First-principles data

the aqueous equilibrium [Y(HO2)2(H2O)5]⁺ ⇌ [Y(HO2)2(OH)(H2O)3] + H2O + H⁺, ligand, in any protonation state: peroxide
functional: r²SCAN-D4/SMD//B3LYP-D4 with no outer waters and a literature proton hydration energy
remark: the same calculation in ωB97M-V/SMD missed its lab check; the method's mean absolute error on like measurements is 4.0 log units
acid ionization constant (pK_a) at 25 °C: 10.6

bare α-Al2O3(0001), reaction Al* + SiF4(g) → [1 Si in Al's place, with 1 F adsorbed]* + AlF3(g) at a top Al atom (originally bonded to 3 O), 1.37 nm² cell
functional: RPBE//r²SCAN+rVV10
remark: not checked against measurements
conversion energy ΔE_conv: -0.92 eV

amorphous InGaZnO4, one H2 molecule, at one cell's bottleneck, in a ring of 2 Ga, 1 In, 2 Zn and 5 O atoms, centred 1.55 Å from the nearest atom of the undisturbed glass, closest contact H to O 1.86 Å
functional: rev-vdW-DF2 on r²SCAN+rVV10 geometries
remark: not checked against measurements; a learned potential made the glass; bonds of the glass change; for the intact gas, which may also react with the glass; the energy may include a settling of the glass
energy barrier for diffusion along the easiest path through the glass (highest point minus lowest-energy site): 1.40 eV

monoclinic HfO2 (space group P21/c), carbon–magnesium complex (C_O–Mg_Hf), charge 0, at a 3-fold site of O, C1 symmetry, local vibrational mode: the only one, mainly a stretch of O-C
functional: PBEsol at r²SCAN's lattice
remark: its lab check passed, but had no case like this
harmonic vibrational wavenumber: 1245 cm-1

Ca and Hf co-doped wurtzite GaN (12.5% and 12.5% of cation sites, respectively), stress-free, one quasi-random Ga36Ca6Hf6N48 cell, single domain
functional: DFT (LDA)
remark: not checked against measurements
elastic modulus C11: 273 GPa
elastic modulus C12: 135 GPa
elastic modulus C13: 115 GPa
elastic modulus C33: 251 GPa
elastic modulus C44: 73 GPa

Zn and Zr co-doped wurtzite GaN (8.33% and 8.33% of cation sites, respectively), (0001) film at -2% biaxial strain, one quasi-random Ga40Zn4Zr4N48 cell
functional: r²SCAN+rVV10
remark: not checked against measurements
k_t²: 1.8 %

zincblende BP (space group F-43m), molybdenum at the boron position (Mo_B), charge +1, 2 unpaired electrons
functional: DFT (r2SCAN)
Mo off-centering distance d_off: 0.00 angstrom

Zr-substituted ZnO (P63mc, Zn-site dopant fraction 1.39%, dopant density 5.9×10²⁰ cm⁻³), periodic array of neutral dopants, at the undoped r2SCAN lattice, no spin-orbit coupling
functional: LAK on r²SCAN geometries
remark: not checked against measurements
valence band edge shift due to doping (lowest split component): -0.298 eV
spectral weight of the lowest VBM-derived level: 17 %
energy of the second-lowest VBM-derived level in the doped crystal relative to the undoped VBM: 0.058 eV
VBM spectral weight (second split component from the bottom): 74 %

AlCl3/Ge(100)-(2×1)-H (one H bonded to each dimer atom), coverage 0.78 per nm², intact
functional: r²SCAN+rVV10
remark: not checked against measurements; counts from the monomer, though the vapour can be largely dimers
adsorption energy (negative if bound): -0.87 eV

wurtzite CoO(0001) with 5.7 bridging OH per nm² (a model of cobalt's native oxide) versus amorphous SiO2 with 4.1 OH per nm², initial uptake of tricarbonyl(trimethylenemethane)ruthenium after the inhibitor acetic acid (100 Pa; a layer with a one-molecule gap in each cell wherever it stays), precursor at 10 Pa
functional: transition-state theory on optB88-vdW//r²SCAN+rVV10 (no better than guessing on published processes)
remark: r2SCAN+rVV10 missed its lab check on sticking probabilities; first steps on ideal surfaces, not a film's selectivity; one patch of a glass that a learned potential made; the reference surface relaxed to a lower form; the slab has a lower form; this approach missed its lab check on selectivity; this method nearly closes the oxide's gap; uptake on oxidised Co may be too high
log10(rate on oxidised Co / rate on SiO2) at 150 °C: -1.3

amorphous mixed oxide of indium, gallium and zinc in the atomic proportions 1:2:1, O atom (bonded to 3 Ga at 1.86 to 2.03 Å), defect-free, quenched sample 3
functional: HSE06 on r²SCAN geometries
remark: such values missed their lab check; a learned potential made the glass
NQCC C_Q for ¹⁷O: 5.92 MHz

BPSG dielectric containing three boron and two phosphorus atoms per 14 silicon atoms (represented by Si28B6P4O75), reaction P-O + H2O → P-OH + H-O of one molecule with one P-O bond, lowest found in a search over such bonds
functional: PBE0-D3(BJ) on r²SCAN+rVV10 geometries
remark: barely checked against measurements; the glass is a bond-switching model; probably about 0.2 eV too low, to judge by coupled cluster on molecules; a higher saddle may lie on the way; the H passes by way of another atom
transition-state energy relative to the gas-phase molecule and pristine glass: 0.78 eV